Computed values

| Compound | Case | Functional | Remark | Result |
|---|---|---|---|---|
| Si(100)-(2×1), with one H on each dimer atom, then modified (H replaced by Br: 5.1 per nm²) | recoil ejection of Br from the surface, kick along the outward normal to the Br atom, which has 1 Br-Si bond to the surface and is outermost, 1.18 nm² cell at 0 K, one trajectory after a recoil of 4.909 eV | r2SCAN molecular dynamics | - | gain in potential energy (at 16.19 fs) 0.80 eV; gain in potential energy (at 33.79 fs) 1.76 eV; gain in potential energy (at 53.59 fs) 2.71 eV; gain in potential energy (at 79.99 fs) 3.57 eV; gain in potential energy (at 117.39 fs) 3.83 eV |
| bare W(100) | one impact of a neutral 15 eV He atom, incident along the normal, on a line that passes 1.86 Å from W at the top and 1.99 Å from W at the top, slab at 0 K, depths below the host's highest atom, negative above it | r2SCAN molecular dynamics | one trajectory, not a mean | gain in potential energy (at 17.4 fs) 8.33 eV; gain in potential energy (at 20.8 fs) 8.33 eV; gain in potential energy (at 22.8 fs) 14.08 eV; gain in potential energy (at 30.5 fs) 9.26 eV; gain in potential energy (at 41.7 fs) 3.18 eV; gain in potential energy (at 50.5 fs) 2.05 eV |
| clean Pt(111) | one impact of a neutral 14.3 eV Xe atom, incident axis tilted 45° from the surface normal, two top-layer Pt atoms 1.69 and 0.41 Å off axis, slab T = 0 K, depth from the top host atom (+ below, − above) | r2SCAN molecular dynamics | one trajectory, not a mean | gain in potential energy (at 77.5 fs) 3.75 eV; gain in potential energy (at 91.4 fs) 2.74 eV; gain in potential energy (at 128.8 fs) 3.11 eV; gain in potential energy (at 165.8 fs) 3.20 eV; gain in potential energy (at 202.2 fs) 3.33 eV; gain in potential energy (at 238.6 fs) 3.19 eV |